{"compound": "clean (0001) surface of ruthenium", "system": "tetrakis(dimethylamido)hafnium adsorbed on a full inhibitor layer of 1,3-diisopropylimidazol-2-ylidene (bound by IiPr → C9H15N2* + ½ H2; 1.9 per nm²), less one molecule per cell,, in-plane cell area 1.57 nm²", "method": "transition-state theory on optB88-vdW//r2SCAN+rVV10", "remark": "not checked against measurements; it binds more strongly between the inhibitors; rates may be too high at low temperature; with estimated vibrations", "Arrhenius activation energy E_a,des for desorption of the intact molecule, T = 250 °C [eV]": 1.20, "log10 of the first-order rate constant for molecular desorption in s⁻¹ at 150 °C": 4.8, "log10 of the first-order rate constant for molecular desorption in s⁻¹ at 250 °C": 7.5, "log10 of the first-order rate constant for molecular desorption in s⁻¹ at 350 °C": 9.4}
{"compound": "amorphous HfO2 with 6.7 OH per nm²", "system": "tris(methylcyclopentadienyl)yttrium adsorbed on a full inhibitor layer of (dimethylamino)trimethylsilane (bound by SiMe3(NMe2) + H* → SiC3H9* + C2H7N; 2.5 per nm²), less one molecule per cell,, 1.19 nm² cell", "method": "transition-state theory on ωB97M-V//r2SCAN+rVV10", "remark": "not checked against measurements; one patch of a glass that a learned potential made; with estimated vibrations", "Arrhenius activation energy E_a,des for desorption of the intact molecule, T = 250 °C [eV]": 1.19, "log10 of the first-order rate constant for molecular desorption in s⁻¹ at 150 °C": 4.0, "log10 of the first-order rate constant for molecular desorption in s⁻¹ at 250 °C": 6.8, "log10 of the first-order rate constant for molecular desorption in s⁻¹ at 350 °C": 8.6}